{"formula": "Al3Mn2", "sg": "P4_132", "xc": "PBEsol+DMFT at 600 K with a fixed double counting, paramagnetic", "paramagnet's gap by DMFT [eV]": 0.0, "mass enhancement by DMFT": 1.94, "electronic heat capacity coefficient γ by DMFT, per formula unit [mJ/(mol K²)]": 11.8, "largest instantaneous local moment along one axis by DMFT [μB]": 2.28, "paramagnet's largest lasting local moment along one axis by DMFT [μB]": 1.00, "experiment": "Al3Mn2 (phase not stated): band gap 0 eV (metallic, no gap)"}
{"formula": "rock salt HfN(100) slab", "xc": "r²SCAN", "surface energy [J/m²]": 1.7}
{"formula": "Co8Fe(631) slab", "sg": "I4/mmm", "xc": "r²SCAN", "work function [eV]": 4.4}
{"formula": "scheelite CaO4W", "xc": "AFQMC on cohesion (against r2SCAN)", "correction by AFQMC to the cohesive energy [eV per atom]": -0.02}
{"formula": "ordered MgSiAs1.5P0.5", "sg": "C2", "xc": "the RPA on formation and cohesion (on r2SCAN's orbitals)", "cohesive energy by the RPA [eV per atom]": 3.37}
{"formula": "Bi2Cl7Li(010) slab", "sg": "P-1", "xc": "r2SCAN+rVV10", "surface energy [J/m²]": 0.1}
{"formula": "CeNiC2", "sg": "Amm2", "xc": "r²SCAN", "remark": "the magnetic order is undecided", "net moment [μB per atom]": 0.0}
{"formula": "ISb2Te", "sg": "R-3m", "xc": "HSE06", "theoretical least direct gap [eV]": 0.50}
{"formula": "NbV2P", "sg": "P42/n", "xc": "r²SCAN", "volume [Å³ per atom]": 14}
{"formula": "chalcopyrite MgSnAs2", "sg": "I-42d", "case": "(110) surface", "xc": "r²SCAN", "surface energy [J/m²]": 0.7}
{"formula": "ordered AuBr0.5Cl1.5(111) slab", "sg": "P-1", "xc": "r2SCAN+rVV10", "surface energy [J/m²]": 0.2}
{"formula": "SiTh(001) slab", "sg": "Pnma", "xc": "PBEsol", "work function [eV]": 3.2}